{"compound": "(101) Tl2SeI4 surface", "space_group": "No. 139", "system": "5.9 Å thick layer", "method": "r2SCAN meta-GGA", "electron affinity [eV]": 3.93}
{"compound": "CaAl2Te4", "space_group": "P4/nbm", "system": "(100) surface, 4.0 Å film", "method": "GAM", "electron affinity [eV]": 3.54}
{"compound": "(010) AuKSe surface", "space_group": "No. 63", "system": "12.2 Å thick layer", "method": "HSE06 hybrid DFT", "electron affinity [eV]": 2.14}
{"compound": "MgGeO3", "system": "slab cut parallel to the (110) plane, roughly 8 angstroms thick", "method": "r2SCAN meta-GGA", "electron affinity [eV]": 4.03}
{"compound": "(100) Al2CaSe4 surface", "space_group": "No. 97", "system": "7.4 Å thick layer", "method": "DFT (PBEsol)", "electron affinity [eV]": 3.26}
{"compound": "(110) MnGe4Se5 surface", "space_group": "No. 79", "system": "12.3 Å thick layer", "method": "DFT (PBEsol)", "electron affinity [eV]": 3.85}
{"compound": "Sn2WMo2S10", "space_group": "Cm", "system": "sheet, 1 layer", "method": "GAM", "electron affinity [eV]": 5.27}
{"compound": "(110) TiSrF6 surface", "space_group": "No. 225", "system": "9.1 Å thick layer", "method": "HSE06 hybrid DFT", "electron affinity [eV]": 4.18}
{"compound": "(001) TlKCl4 surface", "space_group": "No. 88", "system": "15.1 Å thick layer", "method": "HSE12s", "electron affinity [eV]": 4.73}
{"compound": "AgGaTe2", "space_group": "R3m", "system": "(11-20) surface, 6.7 Å film", "method": "DFT (PBEsol)", "electron affinity [eV]": 4.72}
{"compound": "(100) TiCs2Br5I surface", "space_group": "No. 107", "system": "3.8 Å thick layer", "method": "DFT (PBEsol)", "electron affinity [eV]": 4.54}
{"compound": "TaOI2", "system": "sheet", "method": "DFT-LDA", "electron affinity [eV]": 4.19}